Na2LaYTe3S (Pm, monoclinic) by B1WC (remark: doubtful: it includes the strain energy of another functional's geometry) → excess enthalpy over a mechanical mixture of P2/m Na2LaYS4 and P2/m Na2LaYTe4 35.25 meV atom⁻¹